First-principles data

PET-OMAD-S (machine-learned potential) gives ZnSiN<sub>2</sub> [R3m, no. 160] a lowest zone-centre optic mode frequency (negative when imaginary) of 169.5 cm^-1.

MACE-MPA-0 (machine-learned potential) predicts that Ti<sub>4</sub>VCN<sub>4</sub> [R3m, no. 160] has a lowest zone-centre optic mode frequency (negative when imaginary) of 113.7 cm^-1.

PBE+D3(BJ) gives TaTe<sub>2</sub> [R-3m, no. 166] a lowest zone-centre optic mode frequency (negative when imaginary) of 110.5 cm^-1.

GGA-PBEsol gives BaCdF<sub>4</sub> [R-3m, no. 166] a lowest zone-centre optic mode frequency (negative when imaginary) of 51.82 cm^-1 and a mean electronic dielectric constant ε<sub>∞</sub> of 2.649.

GFN1-xTB (tight binding) predicts that ordered Ge<sub>0.75</sub>Si<sub>0.25</sub> [R3m, no. 160] (-3% biaxial strain in the (10-10) plane, other dimensions held) has a lowest zone-centre optic mode frequency (negative when imaginary) of 45.36 cm^-1.

As measured, LiNO3 (R-3c) has a refractive index of 1.435 (trigonal, at 589 nm, least principal value). GGA-PBE predicts that rhombohedral lithium nitrate [R-3c, #167] has a lowest zone-centre optic mode frequency (negative when imaginary) of 114.7 cm^-1, a mean electronic dielectric constant ε<sub>∞</sub> of 2.601, a directionally averaged long-wavelength refractive index of 1.613 and a signed birefringence (n<sub>ε</sub> − n<sub>ω</sub>) of -0.276.

PET-OMat-S+D3(BJ) (machine-learned potential) gives Sn<sub>3</sub>S<sub>5</sub>Se [P3m1, no. 156] a lowest zone-centre optic mode frequency (negative when imaginary) of 19.58 cm^-1.

MACE-MPA-0 (machine-learned potential) gives RuPC [Pmm2, no. 25] a lowest zone-centre optic mode frequency (negative when imaginary) of -120.1 cm^-1.

GGA-PBEsol predicts that a sheet of AsSbI<sub>6</sub> has a lowest zone-centre optic mode frequency (negative when imaginary) of 28.35 cm^-1.

MACE-MPA-0 (machine-learned potential) gives YScAl<sub>2</sub>O<sub>6</sub> [P2<sub>1</sub>/c, no. 14] a lowest zone-centre optic mode frequency (negative when imaginary) of -138.6 cm^-1.

GGA-PBEsol predicts that Ga<sub>5</sub>AlSb<sub>6</sub> [P3m1, no. 156] has a lowest zone-centre optic mode frequency (negative when imaginary) of 28.47 cm^-1.

PET-OMat-S (machine-learned potential) gives TiGe<sub>2</sub>O<sub>6</sub> [C222, no. 21] a lowest zone-centre optic mode frequency (negative when imaginary) of -68.77 cm^-1.

PET-MAD-S 1.6 (machine-learned potential) gives InB2Sb3 [Imm2] a lowest zone-centre optic mode frequency (negative when imaginary) of 64.15 cm^-1.

PET-OMat-S (machine-learned potential) gives Ta<sub>2</sub>O<sub>5</sub> [Pmmn, no. 59] (+2.25% biaxial strain in the (001) plane) a lowest zone-centre optic mode frequency (negative when imaginary) of -83.28 cm^-1.

GGA-PBE gives Li4PH [I41/a] a lowest zone-centre optic mode frequency (negative when imaginary) of 107.5 cm^-1, a mean electronic dielectric constant ε<sub>∞</sub> of 6.437 and a directionally averaged long-wavelength refractive index of 2.537.

GGA-PBEsol predicts that a sheet of WTe2 (+1% biaxial strain in its plane) has a lowest zone-centre optic mode frequency (negative when imaginary) of 121.4 cm^-1.